r²SCAN gives CaB2O2(OH)4 (space group C2/c) an electron density-of-states effective mass of 0.56 m_0, an effective density of states in the conduction band at 300 K of 1e+19 per cm³, a ΔE to next CB of 1.30 eV, an effective mass of holes of 3.5 m_0, a density-of-states mass md* for holes of 5.3 m_0 and a Nv at 300 K of 3.1e+20 per cm³.

r2SCAN+rVV10 gives CsZnGaAs2 (space group C2/m) an electron density-of-states effective mass of 0.66 m_0, an effective density of states in the conduction band at 300 K of 1.3e+19 per cm³, a ΔE to next CB of 0.27 eV, an effective mass of holes of 0.59 m_0, a density-of-states mass md* for holes of 1.8 m_0 and a Nv at 300 K of 5.9e+19 per cm³.

r2SCAN+rVV10 predicts that Cs2LiSrCl5 (space group Cmc21) has an electron density-of-states effective mass of 0.53 m_0, an effective density of states in the conduction band at 300 K of 9.5e+18 per cm³, a ΔE to next CB of 0.08 eV, an effective mass of holes of 13 m_0, a density-of-states mass md* for holes of 10 m_0 and a Nv at 300 K of 8.4e+20 per cm³.

r2SCAN+U predicts that monoclinic CaNiCoO(PO4)2 (space group Pm, monoclinic) has an electron density-of-states effective mass of 3.6 m_0, an effective density of states in the conduction band at 300 K of 1.7e+20 per cm³, a splitting between the lowest CB and the next like-spin CB of 0.12 eV, an E_CBM(opposite spin) − E_CBM of 0.07 eV, an effective mass of holes of 6.1 m_0 and a density-of-states mass md* for holes of 4.5 m_0.

r2SCAN+U+rVV10 gives (NH4)2Ni(SO4)2·6H2O (space group P21/c) an electron density-of-states effective mass of 12 m_0, an effective density of states in the conduction band at 300 K of 1.1e+21 per cm³, a splitting between the lowest CB and the next like-spin CB of 0.00 eV, an E_CBM(opposite spin) − E_CBM of 0.30 eV, an effective mass of holes of 13 m_0 and a density-of-states mass md* for holes of 6.6 m_0.

r2SCAN+rVV10 gives Ba2YInS5 (space group Cmc21) an electron density-of-states effective mass of 0.36 m_0, an effective density of states in the conduction band at 300 K of 5.5e+18 per cm³, a ΔE to next CB of 0.33 eV, an effective mass of holes of 1.4 m_0, a density-of-states mass md* for holes of 1.7 m_0 and a Nv at 300 K of 5.5e+19 per cm³.

r2SCAN+rVV10 gives triclinic CuC10N2H6I4Cl2 (space group P-1, triclinic) an electron density-of-states effective mass of 4.5 m_0, an effective density of states in the conduction band at 300 K of 2.4e+20 per cm³, a splitting between the lowest CB and the next like-spin CB of 1.57 eV, an E_CBM(opposite spin) − E_CBM of 1.64 eV, an effective mass of holes of 8.3 m_0 and a density-of-states mass md* for holes of 7.0 m_0.

r2SCAN+U gives InTiF5 (space group Immm) an electron density-of-states effective mass of 12 m_0, an effective density of states in the conduction band at 300 K of 1e+21 per cm³, a ΔE to next CB of 0.12 eV, an effective mass of holes of 1.1 m_0, a density-of-states mass md* for holes of 1.8 m_0 and a Nv at 300 K of 6.1e+19 per cm³.

r²SCAN gives tetragonal Zn2GeSe4 (space group I-4, tetragonal) an electron density-of-states effective mass of 0.18 m_0, an effective density of states in the conduction band at 300 K of 1.9e+18 per cm³, a ΔE to next CB of 1.24 eV, an effective mass of holes of 0.63 m_0, a density-of-states mass md* for holes of 1.8 m_0 and a Nv at 300 K of 5.9e+19 per cm³.

r2SCAN+rVV10 gives triclinic C2H12F6N2O6P2U2 (space group P-1, triclinic) an electron density-of-states effective mass of 19 m_0, an effective density of states in the conduction band at 300 K of 2.1e+21 per cm³, a splitting between the lowest CB and the next like-spin CB of 0.01 eV, an E_CBM(opposite spin) − E_CBM of 0.95 eV, an effective mass of holes of 24 m_0 and an in-plane hole effective mass of 16 m_0.

r²SCAN gives monoclinic SrCuBe2F8 (space group C2/m, monoclinic) an electron density-of-states effective mass of 14 m_0, an effective density of states in the conduction band at 300 K of 1.3e+21 per cm³, a splitting between the lowest CB and the next like-spin CB of 3.92 eV, an E_CBM(opposite spin) − E_CBM of 3.87 eV, an effective mass of holes of 18 m_0 and a density-of-states mass md* for holes of 14 m_0.

r2SCAN+U gives Sr2CrSbO6 (space group C2/m) an electron density-of-states effective mass of 0.72 m_0, an effective density of states in the conduction band at 300 K of 1.5e+19 per cm³, a splitting between the lowest CB and the next like-spin CB of 0.31 eV, an effective mass of holes of 3.4 m_0, a density-of-states mass md* for holes of 4.4 m_0 and a Nv at 300 K of 2.3e+20 per cm³.

r²SCAN gives orthorhombic Li4Ba2SrAs4 (space group Immm, orthorhombic) an electron density-of-states effective mass of 1.3 m_0, an effective density of states in the conduction band at 300 K of 3.9e+19 per cm³, a ΔE to next CB of 0.90 eV, an effective mass of holes of 0.41 m_0, a density-of-states mass md* for holes of 0.61 m_0 and a Nv at 300 K of 1.2e+19 per cm³.

r2SCAN+rVV10 predicts that tetragonal K2CaSnTe4 (space group I-42m, tetragonal) has an electron density-of-states effective mass of 0.42 m_0, an effective density of states in the conduction band at 300 K of 6.7e+18 per cm³, a ΔE to next CB of 1.57 eV, an effective mass of holes of 1.0 m_0, a density-of-states mass md* for holes of 1.9 m_0 and a Nv at 300 K of 6.5e+19 per cm³.

r2SCAN+rVV10 gives Cs3Br2F (space group Cmcm) an electron density-of-states effective mass of 0.46 m_0, an effective density of states in the conduction band at 300 K of 7.8e+18 per cm³, a ΔE to next CB of 0.83 eV, an effective mass of holes of 2.1 m_0, a density-of-states mass md* for holes of 4.9 m_0 and a Nv at 300 K of 2.7e+20 per cm³.

r²SCAN gives monoclinic Cs2C2O4 (space group P21/c, monoclinic) an electron density-of-states effective mass of 4.3 m_0, an effective density of states in the conduction band at 300 K of 2.3e+20 per cm³, a ΔE to next CB of 0.00 eV, an effective mass of holes of 18 m_0, a density-of-states mass md* for holes of 20 m_0 and a Nv at 300 K of 2.2e+21 per cm³.